Within DFT (PBEsol), Cd4Zn2SeS3Te2 (Cm) is found to have a mean bond length at the S site for 4-fold coordination of 2.505 Å and a mean bond length at the Se site for 4-fold coordination of 2.614 Å.

GeCr2VSe4S2 (P1) was studied in DFT (PBEsol), where its mean bond length at the S site for 4-fold coordination equals 2.440 Å.

Within HSE06 hybrid DFT, Mg6Hg4SeSTe8 (Pm) is found to have a mean bond length at the S site for 4-fold coordination of 2.606 Å and a mean bond length at the Se site for 4-fold coordination of 2.709 Å.

Li2Ga2Se3S (C2) was studied in HSE06 hybrid DFT, where its mean bond length at the S site for 4-fold coordination equals 2.369 Å and its mean bond length at the Se site for 4-fold coordination equals 2.479 Å.

Ga12Sn3Sb6Te2S (Fmm2) was studied in DFT (PBEsol), where its mean bond length at the S site for 4-fold coordination equals 2.529 Å.

Within HSE06 hybrid DFT, Cd4TeS2Se (Cm) is found to have a mean bond length at the S site for 4-fold coordination of 2.585 Å and a mean bond length at the Te site for 4-fold coordination of 2.781 Å.

Within r2SCAN meta-GGA, Cd8SO4SeTe2 (Pm) is found to have a mean bond length at the S site for 4-fold coordination of 2.538 Å and a mean bond length at the O site for 4-fold coordination of 2.265 Å.

MgCdZnSeS2 (C2) was studied in DFT (PBEsol), where its mean bond length at the S site for 4-fold coordination equals 2.430 Å and its mean bond length at the Se site for 4-fold coordination equals 2.554 Å.

Cu4Hg2Ge2Te3S5 (Pm) was studied in r2SCAN meta-GGA, where its mean bond length at the S site for 4-fold coordination equals 2.393 Å and its mean bond length at the Te site for 4-fold coordination equals 2.623 Å.

Within DFT (PBEsol), Li2CdSiSe2STe (Cm) is found to have a mean bond length at the S site for 4-fold coordination of 2.374 Å.

Au3Al3SeS5 (Cm) was studied in HSE06 hybrid DFT, where its mean bond length at the S site for 4-fold coordination equals 2.390 Å and its mean bond length at the Se site for 4-fold coordination equals 2.476 Å.

MgLi2SiSeS3 (Cm) was studied in DFT (PBEsol), where its mean bond length at the S site for 4-fold coordination equals 2.351 Å and its mean bond length at the Se site for 4-fold coordination equals 2.460 Å.

Within HSE06 hybrid DFT, Li2Al2Se3S (C2) is found to have a mean bond length at the S site for 4-fold coordination of 2.362 Å and a mean bond length at the Se site for 4-fold coordination of 2.470 Å.

Mg2Zn6SeS3Te4 (Fmm2) was studied in HSE06 hybrid DFT, where its mean bond length at the S site for 4-fold coordination equals 2.423 Å.

Within r2SCAN meta-GGA, Hf2Zr2S5O (Cm) is found to have a mean bond length at the S site for 4-fold coordination of 2.566 Å and a mean bond length at the O site for 4-fold coordination of 2.246 Å.

Within HSE06 hybrid DFT, OsSbS (P2_1/c) is found to have a mean bond length at the S site for 4-fold coordination of 2.408 Å.